We ran AM05 on orthorhombic SrZnSn2 in Cmcm, No. 63 (in the SrAuSn2 lattice) and found that its average DOS within approximately ±0.2 eV of the Fermi level is 0.338 states/eV per atom.
We ran PET-OMat-S (machine-learned potential) on CaPd3Ge in Imma and found that its minimum optical phonon frequency ω_min at the Γ point (imaginary modes negative) is 42.74 1/cm.